When rhombohedral TlAl(CO3)2 (space group R-3) is calculated with r2SCAN + spin-orbit coupling, the valence spin splitting is 0.00 meV, the valence spin splitting coefficient α is 0.00 eV Å, the conduction spin splitting is 0.00 meV and the conduction spin splitting coefficient α is 0.00 eV Å.

We ran r2SCAN+U on triclinic Cd3PuO6 (cadmium plutonium oxide) (space group P-1) and found that its nearest neighbours (Pu–O) is 1.92 Å and its nearest neighbours (Cd–O) is 2.20 Å.

We ran r2SCAN meta-GGA on triclinic CsHPO3F (space group P-1) and found that its distance to the next valence band is 0.27 eV.

When Ir (space group R-3m) is calculated with r2SCAN meta-GGA, the electrons per atom (filled shells, Ir 5d) is 7.8 and the band centre from the Fermi level (filled shells, Ir 5d) is -3.61 eV.